alpha-Al2O3 (space group R-3c), defect pair of a C dopant on an O site and a Ge dopant on an Al site, defect charge 0, C1 point symmetry
functional: r2SCAN meta-GGA
C-Ge bond distance at the defect site: 1.826 Å
total spin magnetic moment: 1 μ_B